compound, functional, result
4H polytype of SiC containing 10^17 Al dopant atoms/cm³ after growth at 1600 °C with anion share 1, VASP (PBEsol), log10 p (cm^-3) 16.73; log10 of the number of compensating elementary charges per cm³ 12.16; supersaturation (μ − μ_sat) -1.61 eV
"ZnTe, doped with 10^18 cm⁻³ P, grown at 900 °C with anion share 0.25", VASP (PBEsol with hybrid band edges), log10 p (cm^-3) 17.87; acceptor ionization energy EA 0.0447 eV; log10 of the number of compensating elementary charges per cm³ 15.44; supersaturation (μ − μ_sat) -0.538 eV
Nb-doped WS2 (10^20.7 cm⁻³) grown at 1100 °C with an anion share of 0.7, our DFT code (r2SCAN), log10 p (cm^-3) 20.70; supersaturation (μ − μ_sat) -0.0880 eV
Na-doped SnSe (10^15.4 cm⁻³) grown at 700 °C with an anion share of 0.9, VASP (PBEsol with hybrid band edges), log10 p (cm^-3) 19.64; log10 of the number of compensating elementary charges per cm³ 15.51; log10 of the solid solubility limit in atoms/cm³ 20.41; supersaturation (μ − μ_sat) -1.16 eV
"gallium-doped silicon with a dopant concentration of 10^19.15 cm⁻³, grown at 960 °C under a hydrogen partial pressure of 10^−3.5 bar and subsequently annealed at 400 °C", our DFT code (r2SCAN), log10 p (cm^-3) 19.15; log10 of the solid solubility limit in atoms/cm³ 20.19; supersaturation (μ − μ_sat) -0.405 eV
Be-doped GaAs (10^20.7 cm⁻³) grown at 900 °C with an anion share of 0.79, VASP (PBEsol with hybrid band edges), log10 p (cm^-3) 20.32; acceptor ionization energy EA 0.0202 eV; log10 of the solid solubility limit in atoms/cm³ 20.25
"(Cd, O)-codoped GaSe (10^16.6 and 10^16 cm⁻³, respectively) grown at 575 °C, an anion share of 1 and a hydrogen partial pressure of 10^0 bar", VASP (PBEsol with hybrid band edges), log10 p (cm^-3) 16.08; log10 of the number of compensating elementary charges per cm³ 15.55; log10 of the solid solubility limit in atoms/cm³ 16.38; supersaturation (μ − μ_sat) 0.0719 eV
450 °C-grown Ge with 10^20.3/cm³ Ga doping, VASP (PBEsol with hybrid band edges), log10 p (cm^-3) 20.30; log10 of the solid solubility limit in atoms/cm³ 20.19